Computed values

Calculations on the cobalt gold indium phosphide CoAu₂InP₇ (space group #11) with PBE yield a ΔHf of -0.1 eV per atom.
With GLLB-SC, we obtain for smithsonite (zinc carbonate) a computed bandgap of 6.4 eV.
With PET-OMat-S (machine-learned potential), we obtain for AgAuSn₂ intermetallic (space group #164) a ΔHf of -0.1 eV per atom.
With LAK, we obtain for Fe₂Pt₃Pd₃ intermetallic (space group #99) a net magnetization of 1.2 μ_B/atom.
With vdW-DF-cx, we obtain for the tungsten molybdenum vanadium sulfide W₂MoVS₈ (space group #25) a D(E) averaged from about 0.4 eV below to about 0.4 eV above EF of 0.237 states/eV per atom.
Calculations on anatase (titanium dioxide) with GFN1-xTB (tight binding) yield a vt (polycrystal) of 3.079 km/s and a θD from elastic constants of 475.7 K. In the lab, TiO2 (phase not stated) shows a Debye temperature of 760 K (limit as T approaches 0 K). In the lab, TiO2 (rutile, P42/mnm) shows a transverse speed of sound of 5.14 km/s (polycrystal, Hill average from single-crystal data).
Calculations on InAl2Sb3 (space group I-4m2) (on the lattice of GaAl2Sb3) with PBEsol (remark: without LO-TO splitting) yield a highest Γ-point phonon frequency of 342 cm⁻¹.
Calculations on eta-Hf₃N₂ (space group #166) with LDA yield a D(E) averaged from about 0.2 eV below to about 0.2 eV above EF of 0.387 states/eV per atom.
With r²SCAN, we obtain for GeSiO₄ (space group #5) a computed lowest direct bandgap of 5.027 eV.
With GW (G0W0@LDA), we obtain for CsCl-type RbBr (space group Pm-3m) a computed bandgap of 6.3 eV. In experiments on RbBr (rock salt, Fm-3m), the band gap is 7.2 eV (mostly low-temperature values).
Calculations on the bismuth scandium nitride BiScN₂ (space group #12) with PET-MAD-S 1.6+D3(BJ) (machine-learned potential) yield a ΔHf of -0.7 eV per atom.
Calculations on Ti₂CdPb intermetallic (space group #47) ((001)-plane biaxial strain: +1.5%) with PBEsol yield a volume per atom of 19 Å³ per atom.
With PBE, we obtain for the lead tin titanium oxide Pb₂SnTiO₆ (space group #160) (uniaxially strained by -1.6% along [0001]) a cell parameter a of 5.754 angstrom, a unit cell dimension c of 13.96 angstrom, a volumetric mass density of 8.423 g/cm^3, a ⟨dNN⟩ of 2.084 angstrom, a shortest center-to-vertex distance in the Sn coordination polyhedron of 2.033 angstrom and a maximum first-shell bond length around tin of 2.128 angstrom.
Calculations on hexagonal sodium antimonide ((11-20)-plane biaxial strain: -2.4%) with HSE06@PBE yield a computed bandgap of 1.1 eV. Measurements on Na3Sb (hexagonal, P63/mmc) find a band gap of 1.1 eV (n-type photocathode).
Calculations on HgCdSeTe (space group #160) (in the unit cell of HgZnSeTe) with PBEsol yield a ⟨dNN⟩ of 2.607 angstrom and a mean distance d_avg of the 4 nearest atoms from the Cd site of 2.619 angstrom.
Calculations on Sn₂SSe₃ (space group #6) with HSE06 yield a computed bandgap of 1.2 eV.